Computed values

compound  space group  functional  remark  enthalpy of mixing ΔH_mix from the Im-3m end members Ti3Mo5 and Nb3Mo5 [meV per atom]
TiNb2Mo5  I4/mmm  DFT (PBEsol)  doubtful  -5.656
Ti2NbMo5  I4/mmm  r2SCAN+rVV10  doubtful: it includes the strain energy of another functional's geometry  -4.482